Crystal & Symmetry & Theory & Largest spin moment on one atom [μB] \\
\hline
KVSb$_4$ & Pnma, No. 62 & PBE & 1.500 \\